rhombohedral lanthanum aluminium oxide (space group R3̄c), magnesium–strontium complex (Mg_Al–Sr_La) | DFT-HSE06 (remark: the host may rearrange around Mg_Al–Sr_La(+1)) | spin magnetic moment in the +1 charge state: 1 Bohr magnetons
corundum (aluminum(III) oxide), carbon–carbon complex (C_Al–C_Al) | DFT-HSE06 (remark: C_Al–C_Al(-4) may not be converged) | spin magnetic moment in the -4 charge state: 0 Bohr magnetons